Simulation summary

Calculations on barium indium gallium oxide (BaInGaO₄) (Imma) with r2SCAN meta-GGA yield a density of 6.243 g/cm³, a mean distance to the nearest neighbour of 2.130 Å, a lattice constant a of 6.371 Å, a lattice constant b of 6.818 Å, a lattice constant c of 9.451 Å and a mean distance from In to its 6 nearest neighbours of 2.228 Å.

With DFT (PBEsol), we obtain for the (11-20) surface of manganese zinc carbide (Mn₂ZnC) (R-3m) (film thickness 8.4 Å) a density of states within about 0.2 eV of the Fermi level of 0.555 states/eV per atom, a spin polarisation near the Fermi level of -18.53 % and a largest spin moment on one atom of 2.434 μB.

Calculations on a (100) slab of intermetallic NbPd (thickness ≈ 9 Å, indices referred to the ordered cell, Hf substituted for the outermost Nb) with HSEsol yield a density of states within about 0.2 eV of the Fermi level of 0.508 states/eV per atom.

Calculations on Cd₃Zn₃S₂Te₂Se₂ (Pm) with HSE06 hybrid DFT yield a computed band gap of 1.27 eV.